[AM05] lanthanum iron titanium oxide (La2FeTiO6) [P4/mmm]: density of states N(E) averaged over approximately EF ± 0.2 eV = 0.287 states/eV per atom, spin polarization near the Fermi level = -67.45 %, maximum local spin moment = 3.141 Bohr magnetons
[PBEsol] cobalt nickel silicide (CoNi2Si6) [P-3m1], +2.4% uniaxial strain along [0001]: density of states N(E) averaged over approximately EF ± 0.2 eV = 0.193 states/eV per atom, σ_uniaxial (tensile > 0) = 5.629 GPa
[PBE+D3(BJ)] TiSn2Se6 [C2/m], -1.5% uniaxial strain along [010]: density of states N(E) averaged over approximately EF ± 0.2 eV = 0.312 states/eV per atom, total energy per atom referenced to zero strain = 1.420 meV/atom, σ_uniaxial (tensile > 0) = -1.053 GPa
[r2SCAN] PNbO4 [Cmmm] (remark: doubtful): density of states N(E) averaged over approximately EF ± 0.2 eV = 0.039 states/eV per atom